First-principles data

formula	symmetry	case	theory	remark	result
Ag2CuAl2	Imm2	-	PET-OMat-S (machine-learned potential)	doubtful: it relaxed to a cell whose proportions differ from the given one's by over 8%	volume 15.8 Å³ per atom
TaMoIr2Co4	Amm2	neutral V_Ir defect, 32-atom supercell	PBEsol	doubtful: the cells may be in different spin or electronic states, so their differences needn't come from the stated change	spin polarisation near the Fermi level -3.66 %; net spin moment of the cell 1.974 μB
CrIrNi	-	(010) slab, thickness ≈ 8 Å, indices referred to the ordered cell	HSE06	-	calculated band gap 0.00 eV
RbNa5As2	Immm	(010) surface, 13.4 Å film	PBEsol	-	surface energy 0.27 J/m²
Mg4MnSTe4	I-4	(100) facet, d_slab = 19.7 Å	PBEsol	-	net magnetic moment 0.50 μB per atom
Ti3In	Fm-3m	neutral V_In defect, 32-atom supercell	r2SCAN	doubtful	density of states within about 0.4 eV of the Fermi level 0.875 states/eV per atom; spin polarisation near the Fermi level 0.96 %; net spin moment of the cell 14.38 μB; largest spin moment on one atom 1.620 μB
Ti6CuGa2	P-62m	(10-10) surface, 6.3 Å film	r2SCAN	-	work function 4.17 eV
Hf8C5N3	R-3m	neutral Hf vacancy (next to 4 C and 2 N), 32-atom cell, from the pure elements	PBEsol	-	formation energy 7.03 eV
Mg2HgZn2Te5	Imm2	-	r2SCAN+rVV10	-	formation energy -0.64 eV per atom
BaCdOPo	P6_3mc	neutral V_O defect, 32-atom supercell	PBEsol	-	calculated widest gap near the Fermi level 0.861 eV; calculated gap between filled and empty levels 0.861 eV
Si4CGe3	P3m1	(11-20) surface, 7.4 Å film	rev-vdW-DF2	-	ionization potential 5.09 eV
WMoSTe3	P3m1	Sb_S defect (next to 3 Mo), 1 out of 6	SevenNet-l3i5 (machine-learned potential)	doubtful: it includes the strain energy of another functional's geometry	substitution energy 0.97 eV
Cs2ZrO3	Cmcm	neutral O_i defect, 36 atoms per supercell, pure elements as reference	r2SCAN+D3(BJ)	-	formation energy -0.12 eV
SrBiO2Br	P2_1/m	(010) facet, d_slab = 8.5 Å	r2SCAN+D3(BJ)-ATM	-	ionization potential 5.94 eV
Ru2CoCu	P-6m2	(11-20) facet, d_slab = 6.5 Å	r2SCAN	-	surface energy 2.44 J/m²
ZrSc2RhCu2Al3	Amm2	-	BLYP	doubtful: it includes the strain energy of another functional's geometry	formation energy -0.61 eV per atom
Ca3Al2Ge4	C2/m	(110) facet, d_slab = 7.7 Å	r2SCAN	-	work function 3.39 eV
YbPd2	Fd-3m	-	r2SCAN	doubtful: two programs disagree under PBEsol	formation energy -0.93 eV per atom
VRh2Pt	Ama2	-	r2SCAN	-	lattice constant a 4.316 Å; lattice constant b 9.431 Å; lattice constant c 5.422 Å
Cd4ZnSeTe4	I-4m2	(100) facet, d_slab = 4.5 Å	PET-MAD-S 1.6+D3(BJ) (machine-learned potential)	-	surface energy 0.36 J/m²
YSc4N5	C2/m	-	r2SCAN	-	volume 12.1 Å³ per atom
VCrFe2	F-43m	(110) facet, d_slab = 4.0 Å	r2SCAN	doubtful: it includes the strain energy of another functional's geometry	surface energy 2.79 J/m²
TiPt6Ga	P4/mmm	Au substituting for Pt (next to 2 Ga, 8 Pt and 2 Ti), 1 in 24	HSE06	-	density of states within about 0.4 eV of the Fermi level 0.352 states/eV per atom
Fe7Ni2	-	(0001) slab, approximately 7 Å thick, {111} in cubic notation, with ruthenium replacing the outermost iron	LDA	-	calculated band gap 0.00 eV